Simulation summary

PBEsol ΔSCF on r²SCAN+rVV10 geometries gives a surface Hf atom (bonded to 6 O; 0.8 Å below the adsorbate-free surface's top heavy atom) beside intact adsorbed CO on pristine monoclinic HfO₂(001) (adsorbate coverage of 0.95 per nm²) (remark: its lab check passed, but had no case like this; the surface is metastable, as it has a lower form; its calibration, in a metal, may not carry over; a bond of the surface opens; less sure for a transition metal in a compound) an E_B(Hf 4f7/2) (adsorbate-free surface E_vac = 0, calibrated to one experimental line) of 21.95 eV.